compound; system; functional; remark; ¹⁷O quadrupolar coupling constant C_Q [MHz]; quadrupole asymmetry parameter η
amorphous gallium zinc oxide with an atomic Ga:Zn ratio of 2:1; O atom (bonded to 2 Ga and 2 Zn at 1.85 to 2.11 Å), quenched sample no. 7, free of defects; r²SCAN; "such values missed their lab check; a learned potential made the glass"; 3.17; 0.78